trigonal Ta6W6S12SbTe11 in P31m | r2SCAN+D3(BJ) | density of states within about 0.4 eV of the Fermi level: 0.478 states/eV per atom
Sr2YRh4Sb3 in P-4m2, neutral Sb interstitial, 30-atom cell | HSE06 | density of states within about 0.4 eV of the Fermi level: 0.444 states/eV per atom